When monoclinic manganese tin oxide Mn₂Sn₃O₈(1 0 0) surface [C2/m, #12] (film thickness 10.0 Å) is calculated with DFT-r2SCAN, the ionization potential (IP) is 4.70 eV.
We ran rVV10 on a sheet of CuSe2Cl [P21/c] (3 layers) and found that its ionization potential (IP) is 5.69 eV.
When trigonal SrBeSbH(11-20) surface [P3m1, #156] (film thickness 4.2 Å) is calculated with r²SCAN+D3(BJ)-ATM, the ionization potential (IP) is 4.41 eV.
When rhombohedral Sc₆TeO₁₂(10-11) surface [R-3, #148] (film thickness 11.8 Å) is calculated with N12-SX, the ionization potential (IP) is 7.15 eV.